DFT results

Formula  Symmetry  Case  Method  Remark  Result
intermetallic CaAg₂Ga  Pnma, No. 62  (100)-oriented surface, 11.6 Å slab  MS-B86bl  doubtful  mean density of states in a window of roughly ±0.2 eV centred on E_F 0.374 states/eV per atom
Ca2AuCuP2  P-6m2  -  r2SCAN  doubtful: the average over energy may be far from the value at the Fermi level itself, and can even change the other way  mean density of states in a window of roughly ±0.4 eV centred on E_F 0.225 states/eV per atom
Rb₂PoBr₆  Fm3̄m, No. 225  (111)-oriented surface, 6.2 Å slab  TASK  -  ionization energy 6.8 eV
intermetallic BaMnAl₃  Pm3̄m, No. 221  -  PET-OMat-S (machine-learned potential)  -  speed of sound (longitudinal, polycrystalline) 5.512 km s⁻¹; transverse sound velocity v_t of the polycrystalline aggregate 3.343 km s⁻¹; Debye characteristic temperature from elastic data 393.6 K
BaAuGa  P213  (001) surface, 13.8 Å film  r2SCAN  -  surface energy per unit area 0.8 J m-2
intermetallic SrAgCu  I4̄m2, No. 119  manganese at the copper position, 1 out of 10  r2SCAN  -  mean density of states in a window of roughly ±0.4 eV centred on E_F 0.437 states/eV per atom; spin polarization near the Fermi level -6.98 %; total spin magnetic moment of the cell 4.258 Bohr magnetons; largest atomic spin magnetic moment 4.261 Bohr magnetons
AuBiSbF₁₂  P1, No. 1  -  SCAN+rVV10  doubtful: it includes the strain energy of another functional's geometry  alloy formation enthalpy from the P1̄ parent compounds AuSb₂F₁₂ and AuBi₂F₁₂ 33.22 meV atom⁻¹
Sc₄Sb₃Se  Cmmm, No. 65  niobium at the antimony position (site 1 of 2), 1 out of 12  PBEsol  -  mean density of states in a window of roughly ±0.4 eV centred on E_F 0.410 states/eV per atom